Relaxed structures from a DFT study of the reaction O-H* + Ti(NMe2)4 → O-Ti(NMe2)3* + HNMe2 (first ligand exchange) on hydroxylated β-Ga2O3(010), with 5.8 terminal OH and 5.8 bridging OH per nm²

They can include metastable forms and reference structures, such as a clean host or a free molecule. Learned potentials proposed many of the starting structures, and made any amorphous part.

A slab (C8Ga48H56N4O88Ti), relaxed in r2SCAN+rVV10 with the first 64 atoms held:
205
Lattice="11.595 0 0 -2.9132 11.8541 0 0 0 30" pbc="T T F"
H 0.086 2.013 6
H 5.876 2.017 6.003
H 3.481 5.823 6.08
H 9.279 5.826 6.08
H 0.776 6.104 6.14
H 6.575 6.106 6.142
H 3.143 9.469 6.338
H 8.938 9.467 6.337
O 2.661 6.245 6.365
O 8.458 6.245 6.366
O -0.102 5.953 6.536
O 5.697 5.956 6.537
O 2.764 10.25 6.752
O 8.56 10.249 6.75
O -0.211 1.915 6.909
O 5.583 1.913 6.912
H -0.789 7.461 7.335
H 5.008 7.463 7.335
H 4.661 0.448 7.402
H 10.461 0.448 7.402
H -1.98 11.414 7.382
H 3.818 11.414 7.382
H 4.384 3.201 7.571
H 10.173 3.206 7.567
Ga 0.117 4.928 8.009
Ga 5.914 4.929 8.009
Ga 2.827 6.977 7.999
Ga 8.624 6.977 8
O 1.466 0.061 8.066
O 7.263 0.061 8.067
O -1.32 7.886 8.054
O 4.477 7.888 8.054
O 1.3 11.826 8.139
O 7.098 11.827 8.137
O 1.547 3.789 8.156
O 7.344 3.789 8.156
O 4.306 3.982 8.152
O 10.102 3.982 8.155
O 1.374 8.075 8.207
O 7.172 8.075 8.207
Ga 1.709 9.922 8.244
Ga 7.506 9.922 8.243
Ga 1.116 1.959 8.26
Ga 6.912 1.959 8.261
Ga 2.921 4.041 9.534
Ga 8.717 4.042 9.535
Ga 4.236 1.048 9.645
Ga 10.034 1.049 9.644
O 2.686 2.036 9.598
O 8.483 2.036 9.598
O 0.06 5.902 9.586
O 5.857 5.903 9.587
O 2.857 5.961 9.554
O 8.654 5.961 9.555
Ga -0.029 7.827 9.558
Ga 5.768 7.827 9.558
O 0.17 9.835 9.603
O 5.967 9.835 9.604
Ga -1.381 10.825 9.586
Ga 4.416 10.825 9.586
O 2.834 9.941 9.747
O 8.632 9.941 9.747
O 0.026 1.931 9.768
O 5.823 1.93 9.769
O 9.948 3.977 11.042
O -1.291 7.888 11.039
O 4.505 7.877 11.043
O 1.543 3.847 11.139
O 7.336 3.85 11.13
O 4.151 3.984 11.052
Ga -0.035 4.836 11.068
Ga 5.762 4.849 11.082
Ga 2.897 6.999 11.073
Ga 8.697 7.012 11.062
O 1.33 8.014 11.139
O 7.127 8.017 11.142
O 4.275 0.044 11.186
O 10.075 0.049 11.189
Ga 1.33 1.871 11.224
Ga 7.125 1.872 11.215
Ga 1.548 9.989 11.21
Ga 7.347 9.994 11.215
O -1.402 11.814 11.158
O 4.392 11.816 11.152
O 8.573 2.056 12.645
Ga 2.995 4.04 12.575
Ga 8.779 4.049 12.555
O 0.051 5.903 12.567
O 5.846 5.901 12.594
O 2.82 5.96 12.594
O 8.613 5.967 12.573
Ga -0.127 7.818 12.568
Ga 5.67 7.818 12.57
O 5.891 9.802 12.648
Ga 4.349 1.055 12.73
Ga 10.155 1.069 12.732
O 5.961 1.924 12.745
O 2.779 2.056 12.661
O 0.087 9.805 12.653
O 2.703 9.935 12.744
Ga -1.482 10.82 12.717
Ga 4.317 10.804 12.697
O 0.182 1.917 12.754
O 8.502 9.944 12.753
O 4.297 3.988 14.016
O 10.097 3.995 13.976
O -1.42 7.854 14.019
O 4.385 7.869 14.023
O 7.441 3.905 14.144
Ga 0.086 4.889 14.084
Ga 5.879 4.882 14.122
Ga 2.801 6.979 14.125
Ga 8.587 6.971 14.106
Ga 7.221 1.905 14.223
O 1.642 3.904 14.189
O 1.235 7.949 14.153
O 7.035 7.958 14.175
Ga 1.428 9.943 14.228
Ga 7.234 9.972 14.239
O 4.377 11.827 14.235
O 4.275 0.021 14.255
O 10.073 0.044 14.258
Ga 1.428 1.899 14.273
O -1.426 11.827 14.273
Ga 3.217 4.01 15.548
Ga 9.026 3.994 15.507
Ga -0.325 7.827 15.544
Ga 5.5 7.846 15.538
O 2.835 2.159 15.628
O 8.583 2.164 15.617
O 2.85 5.919 15.649
O 5.879 5.939 15.644
O 8.627 5.881 15.616
O 0.096 5.954 15.606
O 0.031 9.671 15.611
O 5.832 9.709 15.604
O 0.049 1.968 15.684
O 5.9 1.964 15.734
O 2.738 9.876 15.742
O 8.529 9.914 15.749
Ga 4.257 1.025 15.811
Ga 10.022 1.043 15.819
Ga -1.406 10.797 15.817
Ga 4.38 10.805 15.775
H -0.037 2.765 16.246
H -0.378 5.403 16.293
H 9.113 6.402 16.314
H 6.472 1.616 16.449
H 5.374 5.458 16.357
H 3.372 6.393 16.353
H 2.191 10.293 16.449
H 7.993 10.298 16.481
O 10.346 4.069 16.83
O 4.299 4.289 17.027
O -1.483 7.526 16.999
O 4.47 7.556 17.047
O 10.167 0.012 17.294
H 4.738 3.497 17.348
H 1.642 7.688 17.323
O 1.535 11.849 17.293
O 4.381 11.797 17.3
H 4.047 8.344 17.398
O -1.196 11.584 17.422
H -1.74 8.328 17.507
H 0.97 0.293 17.655
H 10.036 4.487 17.684
H 0.641 11.719 17.666
H 3.517 11.733 17.736
H 6.377 11.759 17.695
H 1.64 5.202 17.885
H 7.737 6.189 18.016
H 7.608 4.432 18.051
C 1.331 7.86 18.371
H 7.664 8.272 18.393
H 0.73 8.773 18.396
C 7.902 5.316 18.647
H 7.943 9.961 18.826
C 1.363 5.511 18.903
N 0.599 6.736 18.894
H 2.258 8.04 18.938
N 9.283 5.217 19.091
C 8.101 8.924 19.154
N -2.079 8.653 19.335
H 9.21 3.124 19.39
H 0.784 4.702 19.356
Ti -1.238 6.865 19.369
H 7.196 5.368 19.489
H 2.3 5.62 19.467
H -1.533 10.631 19.804
C 9.441 4.046 19.945
H 7.524 8.787 20.084
C -1.483 9.624 20.237
H 10.463 3.972 20.316
H -0.429 9.394 20.416
H 8.768 4.086 20.813
H -1.988 9.641 21.215
N -1.002 6.688 21.26
H 8.497 6.649 21.434
H 1.076 6.739 21.447
C 0.186 6.732 22.075
C 9.391 6.678 22.066
H 9.356 5.802 22.73
H 0.206 7.632 22.711
H 9.319 7.571 22.704
H 0.243 5.865 22.751

A slab (C8Ga48H56N4O88Ti), relaxed in r2SCAN+rVV10 with the first 64 atoms held:
205
Lattice="11.595 0 0 -2.9132 11.8541 0 0 0 30" pbc="T T F"
H 0.086 2.013 6
H 5.876 2.017 6.003
H 3.481 5.823 6.08
H 9.279 5.826 6.08
H 0.776 6.104 6.14
H 6.575 6.106 6.142
H 3.143 9.469 6.338
H 8.938 9.467 6.337
O 2.661 6.245 6.365
O 8.458 6.245 6.366
O -0.102 5.953 6.536
O 5.697 5.956 6.537
O 2.764 10.25 6.752
O 8.56 10.249 6.75
O -0.211 1.915 6.909
O 5.583 1.913 6.912
H -0.789 7.461 7.335
H 5.008 7.463 7.335
H 4.661 0.448 7.402
H 10.461 0.448 7.402
H -1.98 11.414 7.382
H 3.818 11.414 7.382
H 4.384 3.201 7.571
H 10.173 3.206 7.567
Ga 0.117 4.928 8.009
Ga 5.914 4.929 8.009
Ga 2.827 6.977 7.999
Ga 8.624 6.977 8
O 1.466 0.061 8.066
O 7.263 0.061 8.067
O -1.32 7.886 8.054
O 4.477 7.888 8.054
O 1.3 11.826 8.139
O 7.098 11.827 8.137
O 1.547 3.789 8.156
O 7.344 3.789 8.156
O 4.306 3.982 8.152
O 10.102 3.982 8.155
O 1.374 8.075 8.207
O 7.172 8.075 8.207
Ga 1.709 9.922 8.244
Ga 7.506 9.922 8.243
Ga 1.116 1.959 8.26
Ga 6.912 1.959 8.261
Ga 2.921 4.041 9.534
Ga 8.717 4.042 9.535
Ga 4.236 1.048 9.645
Ga 10.034 1.049 9.644
O 2.686 2.036 9.598
O 8.483 2.036 9.598
O 0.06 5.902 9.586
O 5.857 5.903 9.587
O 2.857 5.961 9.554
O 8.654 5.961 9.555
Ga -0.029 7.827 9.558
Ga 5.768 7.827 9.558
O 0.17 9.835 9.603
O 5.967 9.835 9.604
Ga -1.381 10.825 9.586
Ga 4.416 10.825 9.586
O 2.834 9.941 9.747
O 8.632 9.941 9.747
O 0.026 1.931 9.768
O 5.823 1.93 9.769
O 4.15 3.981 11.048
O 9.949 3.973 11.041
O -1.292 7.887 11.04
O 4.503 7.881 11.04
O 1.541 3.847 11.137
O 7.336 3.844 11.13
Ga -0.037 4.837 11.069
Ga 5.763 4.84 11.07
Ga 2.896 7.003 11.072
Ga 8.696 7.012 11.061
O 1.331 8.017 11.141
O 7.127 8.019 11.139
O 4.273 0.048 11.19
O 10.076 0.049 11.189
Ga 1.33 1.868 11.223
Ga 7.125 1.865 11.221
Ga 1.551 9.994 11.215
Ga 7.347 9.995 11.214
O -1.402 11.813 11.159
O 4.395 11.811 11.158
Ga 2.986 4.042 12.564
Ga 8.781 4.036 12.555
O 0.052 5.909 12.564
O 5.847 5.905 12.571
O 2.817 5.962 12.592
O 8.612 5.956 12.566
Ga -0.126 7.823 12.567
Ga 5.668 7.823 12.565
O 5.888 9.804 12.65
Ga 4.349 1.058 12.739
Ga 10.153 1.063 12.735
O 0.177 1.917 12.749
O 5.968 1.911 12.745
O 2.776 2.06 12.664
O 8.575 2.051 12.653
O 0.088 9.803 12.657
Ga -1.479 10.819 12.72
Ga 4.317 10.814 12.717
O 2.704 9.942 12.752
O 8.505 9.943 12.751
O 4.293 4.005 14.002
O 10.101 4.003 13.974
O -1.418 7.843 14.023
O 4.386 7.855 14.025
O 7.438 3.898 14.149
Ga 0.083 4.906 14.088
Ga 5.886 4.882 14.083
Ga 2.802 6.968 14.13
Ga 8.59 6.955 14.099
O 1.638 3.919 14.179
O 1.24 7.943 14.163
O 7.044 7.951 14.16
Ga 1.436 9.95 14.241
Ga 7.241 9.964 14.236
O 4.258 0.025 14.263
O 10.071 0.035 14.261
Ga 1.406 1.902 14.269
Ga 7.212 1.897 14.256
O -1.437 11.829 14.275
O 4.364 11.827 14.269
Ga 3.213 3.996 15.518
Ga 9.04 3.986 15.509
Ga -0.32 7.826 15.546
Ga 5.514 7.846 15.528
O 5.823 1.968 15.645
O 2.785 2.166 15.637
O 8.584 2.167 15.63
O 5.906 5.943 15.603
O 8.631 5.868 15.611
O 0.098 5.96 15.624
O 0.023 9.668 15.606
O 5.845 9.696 15.587
O 0.023 1.983 15.661
O 2.875 5.901 15.668
O 2.737 9.888 15.741
Ga 4.213 1.026 15.826
Ga 10.012 1.034 15.826
O 8.54 9.89 15.763
Ga -1.401 10.806 15.821
Ga 4.392 10.795 15.81
H 5.783 2.735 16.243
H -0.041 2.765 16.245
H -0.382 5.39 16.301
H 5.45 5.459 16.332
H 9.14 6.385 16.298
H 3.41 6.391 16.354
H 2.209 10.302 16.465
H 7.999 10.327 16.467
O 10.361 4.091 16.833
O 4.525 4.05 16.881
O 4.508 7.514 17.05
O -1.535 7.556 17.001
H 9.525 8.354 17.115
H 1.67 7.793 17.236
O 1.526 11.842 17.287
O 7.311 11.848 17.284
O -1.227 11.565 17.442
H 4.148 8.298 17.476
O 4.553 11.513 17.451
H 6.647 0.082 17.737
H 0.881 0.169 17.71
H 10.034 4.511 17.684
H 0.65 11.703 17.691
H 6.433 11.697 17.68
H 4.207 4.071 17.787
H 1.62 5.228 17.751
H 7.612 4.403 18.04
H 7.699 6.165 18
C 1.33 7.917 18.282
H 7.786 8.245 18.263
H 0.72 8.824 18.33
C 7.888 5.297 18.63
H 8.108 9.948 18.641
N 0.592 6.775 18.75
C 1.36 5.556 18.77
H 2.244 8.089 18.874
N 9.272 5.232 19.071
C 8.119 8.928 19.052
H 0.791 4.752 19.244
H 2.304 5.677 19.327
Ti -1.237 6.889 19.329
H 9.239 3.135 19.354
H 7.189 5.334 19.479
N 9.424 8.574 19.565
H 7.347 8.897 19.839
C 9.451 4.056 19.916
H -1.629 10.546 20.069
H 10.473 4 20.289
C -1.731 9.556 20.537
H 8.776 4.076 20.782
H -0.763 9.28 20.956
N -0.812 6.612 21.181
H 1.275 6.7 21.189
H 9.148 9.656 21.368
H 8.716 6.577 21.569
C 0.445 6.6 21.885
C 9.669 6.554 22.105
H 0.58 5.671 22.462
H 0.506 7.429 22.61
H 9.695 5.636 22.71
H 9.681 7.404 22.803

A slab (C8Ga48H56N4O88Ti), relaxed in r2SCAN+rVV10 with the first 64 atoms held:
205
Lattice="11.595 0 0 -2.9132 11.8541 0 0 0 30" pbc="T T F"
H 0.086 2.013 6
H 5.876 2.017 6.003
H 3.481 5.823 6.08
H 9.279 5.826 6.08
H 0.776 6.104 6.14
H 6.575 6.106 6.142
H 3.143 9.469 6.338
H 8.938 9.467 6.337
O 2.661 6.245 6.365
O 8.458 6.245 6.366
O -0.102 5.953 6.536
O 5.697 5.956 6.537
O 2.764 10.25 6.752
O 8.56 10.249 6.75
O -0.211 1.915 6.909
O 5.583 1.913 6.912
H -0.789 7.461 7.335
H 5.008 7.463 7.335
H 4.661 0.448 7.402
H 10.461 0.448 7.402
H -1.98 11.414 7.382
H 3.818 11.414 7.382
H 4.384 3.201 7.571
H 10.173 3.206 7.567
Ga 0.117 4.928 8.009
Ga 5.914 4.929 8.009
Ga 2.827 6.977 7.999
Ga 8.624 6.977 8
O 1.466 0.061 8.066
O 7.263 0.061 8.067
O -1.32 7.886 8.054
O 4.477 7.888 8.054
O 1.3 11.826 8.139
O 7.098 11.827 8.137
O 1.547 3.789 8.156
O 7.344 3.789 8.156
O 4.306 3.982 8.152
O 10.102 3.982 8.155
O 1.374 8.075 8.207
O 7.172 8.075 8.207
Ga 1.709 9.922 8.244
Ga 7.506 9.922 8.243
Ga 1.116 1.959 8.26
Ga 6.912 1.959 8.261
Ga 2.921 4.041 9.534
Ga 8.717 4.042 9.535
Ga 4.236 1.048 9.645
Ga 10.034 1.049 9.644
O 2.686 2.036 9.598
O 8.483 2.036 9.598
O 0.06 5.902 9.586
O 5.857 5.903 9.587
O 2.857 5.961 9.554
O 8.654 5.961 9.555
Ga -0.029 7.827 9.558
Ga 5.768 7.827 9.558
O 0.17 9.835 9.603
O 5.967 9.835 9.604
Ga -1.381 10.825 9.586
Ga 4.416 10.825 9.586
O 2.834 9.941 9.747
O 8.632 9.941 9.747
O 0.026 1.931 9.768
O 5.823 1.93 9.769
O 4.153 3.978 11.044
O 9.947 3.977 11.048
O -1.292 7.876 11.041
O 4.506 7.882 11.04
O 1.545 3.846 11.134
O 7.338 3.846 11.136
Ga -0.034 4.834 11.068
Ga 5.763 4.839 11.07
Ga 2.899 7.003 11.074
Ga 8.695 6.999 11.077
O 1.329 8.012 11.137
O 7.129 8.014 11.139
O 4.398 11.82 11.149
O 10.073 0.048 11.187
O 4.275 0.055 11.2
Ga 1.33 1.87 11.22
Ga 7.122 1.872 11.221
Ga 1.542 9.995 11.206
Ga 7.346 9.992 11.211
O -1.402 11.816 11.153
Ga 2.992 4.045 12.558
Ga 8.784 4.042 12.565
O 0.046 5.889 12.573
O 5.853 5.902 12.569
O 2.814 5.96 12.592
O 8.609 5.956 12.597
Ga -0.126 7.809 12.567
Ga 5.677 7.817 12.567
O 0.088 9.803 12.637
O 5.887 9.803 12.649
Ga 10.153 1.068 12.727
O 0.174 1.928 12.743
O 5.964 1.921 12.748
O 2.78 2.057 12.665
O 8.571 2.062 12.662
O 8.505 9.94 12.743
O 2.698 9.951 12.736
Ga -1.481 10.811 12.704
Ga 4.316 10.809 12.69
Ga 4.351 1.055 12.763
O 4.299 4.006 13.992
O 10.082 3.995 14.012
O -1.417 7.835 14.016
O 4.389 7.843 14.008
Ga 0.077 4.882 14.095
Ga 5.876 4.91 14.098
Ga 2.799 6.964 14.138
Ga 8.59 6.957 14.143
O 1.232 7.934 14.148
O 10.062 0.03 14.246
O 1.64 3.902 14.176
O 7.424 3.907 14.186
O 7.042 7.955 14.162
Ga 1.426 9.958 14.214
Ga 7.245 9.951 14.231
O -1.438 11.834 14.248
O 4.357 11.833 14.236
O 4.281 0.031 14.306
Ga 1.432 1.897 14.257
Ga 7.199 1.905 14.254
Ga 3.207 3.992 15.504
Ga 8.996 3.991 15.528
Ga -0.299 7.843 15.529
Ga 5.461 7.862 15.55
O 0.018 9.701 15.528
O 0.042 1.972 15.643
O 2.815 2.148 15.639
O 8.572 2.147 15.645
O 0.099 5.943 15.616
O 5.905 5.979 15.613
O 5.852 9.702 15.612
O 2.812 9.791 15.609
O 5.851 1.952 15.7
O 2.855 5.887 15.666
O 8.649 5.882 15.677
O 8.539 9.899 15.741
Ga 4.385 10.782 15.743
Ga 10.027 1.037 15.797
Ga -1.411 10.81 15.788
Ga 4.244 1.001 15.895
H -0.034 2.755 16.221
H 5.705 2.793 16.187
H 5.452 5.488 16.341
H -0.351 5.464 16.35
H 3.377 6.405 16.359
H 9.175 6.398 16.36
H 2.438 9.703 16.503
H 8.008 10.323 16.457
O 4.562 4.064 16.804
O 10.321 4.024 16.875
O -1.388 7.526 16.999
O 4.377 7.536 17.005
H 7.097 0.764 17.225
O 10.268 0.012 17.265
O 4.377 11.672 17.324
H -1.777 8.305 17.405
O -1.197 11.538 17.42
O 4.426 0.116 17.483
H 1.566 7.98 17.466
H 3.963 8.278 17.492
H 0.853 9.613 17.583
H 0.916 0.131 17.721
H 4.341 3.876 17.721
H 6.502 11.675 17.684
H 10.015 3.952 17.783
H 0.6 11.81 17.798
C 1.39 8.851 18.144
H 5.582 9.811 18.472
H 8.117 2.671 18.623
H 5.875 3.4 18.741
N 2.621 9.358 18.716
H 0.698 8.458 18.904
H 4.569 2.266 19.224
Ti 3.105 11.384 19.184
N 6.508 1.488 19.345
H 3.017 7.347 19.301
C 5.591 2.592 19.438
H 8.578 1.169 19.457
C 7.857 1.985 19.459
C 5.795 10.089 19.506
H 6.728 10.678 19.527
C 3.012 8.365 19.722
H 0.322 10.315 19.667
H 3.996 8.566 20.132
H 6.011 9.16 20.055
N 4.701 10.815 20.102
H 8.004 2.569 20.385
H 5.591 3.058 20.439
N 1.744 11.598 20.549
H 2.296 8.357 20.559
C 0.472 10.906 20.564
H -0.361 11.624 20.631
H 0.383 10.236 21.434
C 4.974 11.063 21.497
H 5.908 11.632 21.629
C 4.712 0.642 21.681
H 5.64 1.21 21.689
H 3.873 1.355 21.673
H 5.096 10.118 22.05
H 4.167 11.621 21.965
H 4.64 0.082 22.626

A slab (C8Ga48H56N4O88Ti), relaxed in r2SCAN+rVV10 with the first 64 atoms held:
205
Lattice="11.595 0 0 -2.9132 11.8541 0 0 0 30" pbc="T T F"
H 0.086 2.013 6
H 5.876 2.017 6.003
H 3.481 5.823 6.08
H 9.279 5.826 6.08
H 0.776 6.104 6.14
H 6.575 6.106 6.142
H 3.143 9.469 6.338
H 8.938 9.467 6.337
O 2.661 6.245 6.366
O 8.458 6.245 6.366
O -0.102 5.953 6.536
O 5.697 5.956 6.538
O 2.764 10.25 6.752
O 8.56 10.249 6.75
O -0.211 1.915 6.909
O 5.583 1.913 6.912
H -0.789 7.461 7.334
H 5.008 7.463 7.335
H 4.661 0.448 7.402
H 10.461 0.448 7.402
H -1.98 11.414 7.382
H 3.818 11.414 7.382
H 4.384 3.201 7.571
H 10.173 3.206 7.567
Ga 0.117 4.928 8.009
Ga 5.914 4.929 8.009
Ga 2.827 6.977 7.999
Ga 8.624 6.977 8
O 1.466 0.061 8.066
O 7.262 0.062 8.067
O -1.32 7.886 8.054
O 4.476 7.888 8.054
O 1.3 11.826 8.138
O 7.098 11.827 8.137
O 1.547 3.789 8.156
O 7.344 3.789 8.156
O 4.306 3.982 8.152
O 10.102 3.982 8.155
O 1.374 8.075 8.206
O 7.172 8.075 8.206
Ga 1.709 9.922 8.244
Ga 7.506 9.922 8.244
Ga 1.116 1.959 8.26
Ga 6.912 1.959 8.261
Ga 2.921 4.041 9.534
Ga 8.717 4.042 9.535
Ga 4.236 1.048 9.644
Ga 10.034 1.049 9.644
O 2.686 2.036 9.598
O 8.483 2.036 9.598
O 0.06 5.902 9.586
O 5.857 5.903 9.587
O 2.857 5.961 9.554
O 8.654 5.961 9.554
Ga -0.03 7.827 9.558
Ga 5.768 7.827 9.558
O 0.17 9.834 9.603
O 5.967 9.835 9.604
Ga -1.381 10.825 9.586
Ga 4.416 10.825 9.586
O 2.834 9.941 9.747
O 8.632 9.941 9.747
O 0.026 1.931 9.768
O 5.823 1.93 9.769
O 4.15 3.978 11.049
O 9.947 3.978 11.044
O -1.294 7.882 11.039
O 4.504 7.879 11.041
O 1.541 3.846 11.135
O 7.338 3.848 11.133
Ga -0.036 4.836 11.067
Ga 5.761 4.839 11.07
Ga 2.896 7.001 11.073
Ga 8.695 7.003 11.073
O 1.33 8.015 11.139
O 7.127 8.014 11.139
O 4.276 0.048 11.189
O 10.074 0.047 11.187
Ga 1.33 1.869 11.223
Ga 7.127 1.867 11.22
Ga 1.55 9.992 11.213
Ga 7.348 9.992 11.213
O -1.401 11.814 11.158
O 4.396 11.812 11.158
Ga 2.986 4.04 12.566
Ga 8.78 4.043 12.558
O 0.05 5.906 12.563
O 5.846 5.901 12.572
O 2.815 5.958 12.592
O 8.612 5.962 12.591
Ga -0.128 7.82 12.564
Ga 5.671 7.817 12.565
O 0.091 9.801 12.65
O 5.889 9.798 12.649
Ga 4.353 1.064 12.733
Ga 10.15 1.065 12.73
O 0.174 1.919 12.746
O 5.97 1.922 12.745
O 2.776 2.059 12.661
O 8.572 2.057 12.654
O 2.708 9.94 12.747
O 8.507 9.938 12.746
Ga -1.478 10.815 12.715
Ga 4.321 10.812 12.714
O 4.291 4.008 14.008
O 10.092 4.003 13.98
O 4.385 7.846 14.021
O -1.414 7.85 14.022
Ga 0.082 4.893 14.08
Ga 5.881 4.89 14.092
Ga 2.801 6.958 14.135
Ga 8.6 6.956 14.137
O 10.064 0.025 14.246
O 1.637 3.908 14.174
O 7.437 3.91 14.17
O 1.247 7.945 14.161
O 7.044 7.943 14.164
Ga 1.444 9.956 14.231
Ga 7.241 9.954 14.23
O 4.267 0.029 14.253
Ga 1.403 1.897 14.269
Ga 7.211 1.897 14.257
O -1.437 11.826 14.269
O 4.36 11.826 14.266
Ga 3.205 3.996 15.525
Ga 9.028 3.988 15.513
Ga -0.293 7.843 15.53
Ga 5.502 7.846 15.531
O 2.788 2.16 15.634
O 8.586 2.156 15.621
O 0.104 5.952 15.599
O 5.91 5.951 15.616
O 0.046 9.692 15.589
O 5.84 9.693 15.588
O 0.033 1.96 15.671
O 5.829 1.964 15.652
O 2.866 5.895 15.675
O 8.662 5.887 15.675
O 2.74 9.888 15.744
O 8.538 9.885 15.743
Ga 4.219 1.024 15.816
Ga 10.017 1.022 15.807
Ga -1.403 10.791 15.806
Ga 4.392 10.797 15.808
H -0.119 2.79 16.183
H 5.748 2.757 16.216
H -0.364 5.43 16.305
H 5.457 5.464 16.345
H 3.397 6.4 16.358
H 9.199 6.383 16.357
H 2.207 10.302 16.463
H 8.003 10.302 16.46
O 10.381 4.034 16.8
O 4.544 4.04 16.866
O -1.329 7.524 17.041
O 4.45 7.524 17.03
O 4.431 0.006 17.294
O 7.291 11.838 17.277
H 1.4 4.376 17.425
H -1.738 8.311 17.414
H 4.048 8.31 17.412
O -1.247 11.511 17.451
O 4.547 11.516 17.452
H 6.401 11.673 17.641
H 0.863 0.129 17.701
H 6.642 0.095 17.725
H 0.637 11.693 17.675
H 10.132 3.93 17.761
H 4.234 3.959 17.772
H 7.898 3.04 18.221
H 2.316 2.233 18.264
H 8.378 5.418 18.426
C 1.341 4.698 18.48
H 0.531 5.433 18.534
H 2.281 5.223 18.717
H 8.817 1.872 19.162
C 8.411 2.884 19.185
H 11.001 1.091 19.321
C 2.188 2.616 19.287
N 1.116 3.583 19.363
N 9.457 3.873 19.395
C 8.894 5.216 19.378
H 9.673 5.972 19.49
H 3.146 3.065 19.603
H 1.997 1.767 19.944
H 7.642 2.93 19.97
H 8.152 5.357 20.178
C 10.985 0.73 20.357
Ti -0.481 3.498 20.416
H 0.249 0.053 20.476
H 10.067 0.134 20.465
N 11.032 1.831 21.296
H 1.592 5.636 21.316
N -0.302 4.859 21.718
H 0.398 6.846 21.833
C 0.747 5.813 21.981
H 9.36 4.304 22.33
H 9.697 6.038 22.457
C 10.137 5.037 22.572
C 11.024 1.419 22.676
H 0.292 0.779 22.906
H 10.119 0.844 22.919
H 1.105 5.736 23.018
H -0.53 2.29 23.331
H -1.199 4.907 23.633
